DFT results

| compound | system | method | remark | result |
|---|---|---|---|---|
| amorphous oxide with a metal composition of In:Ga:Zn = 2:3:1 | Ga atom (neighbours O at 1.84, 1.87 and 1.94 Å; H at 1.61 Å; nearest metal Ga at 2.96 Å; 1.61 Å from the defect) at an O vacancy holding one H (charge +1; as H on metal; the missing O was bonded to 1 In and 2 Ga; nearest metals Ga at 1.7 Å, In at 2.0 Å, Ga at 2.8 Å, Ga at 2.9 Å and Ga at 3.3 Å) | HSE06 on r2SCAN geometries | such values missed their lab check; a learned potential made the glass; the sign means little, as η is near 1 | quadrupole coupling C_Q of ⁷¹Ga -15.0 MHz; field-gradient asymmetry η 0.97 |
| amorphous indium gallium oxide with an atomic In:Ga ratio of 1:2 | Ga atom (bonded to 4 O at 1.82 to 1.84 Å), quenched structure 1, no defects | HSE06 on r2SCAN geometries | such values missed their lab check; a learned potential made the glass | quadrupole coupling C_Q of ⁷¹Ga -13.1 MHz |
| amorphous gallium zinc oxide with an atomic Ga:Zn ratio of 5:1 | Ga atom (bonded to 4 O at 1.82 to 1.93 Å), quenched structure 1, no defects | DFT-r2SCAN | such values missed their lab check; a learned potential made the glass | quadrupole coupling C_Q of ⁷¹Ga 26.4 MHz; field-gradient asymmetry η 0.59 |
| low-density amorphous InGaZnO4 (4.75 g/cm³) | Ga atom (bonded to 4 O; 2.44 Å from the defect) at interstitial H (charge +1; as a hydroxyl; nearest metals Ga at 2.4 Å, In at 2.7 Å, Zn at 2.9 Å, In at 2.9 Å and Zn at 3.2 Å) | HSE06 on r2SCAN geometries | such values missed their lab check; a learned potential made the glass | quadrupole coupling C_Q of ⁷¹Ga 27.0 MHz |